{"formula": "MgO", "sg": "Fm-3m", "case": "(Na_Mg + Na_Mg) complex, charge 0, spin 1, about D2h symmetry, nucleus: Na with 6 O at 2.20 to 2.30 Å, part of the defect, 2.3 Å from the atom with the most spin, mean of 2 alike", "xc": "HSE", "remark": "HSE06, which gave the structure, may spread the hole too far", "sodium-23 electric quadrupole coupling constant eQV_zz/h [MHz]": -3.74, "quadrupolar asymmetry parameter ηQ": 0.78, "spin density integrated over the atom's Voronoi cell [electrons]": 0.009, "s contribution to the site's PAW-sphere spin magnetisation [electrons]": -0.002, "Np↑ − Np↓ in the atom's PAW sphere [electrons]": 0.002}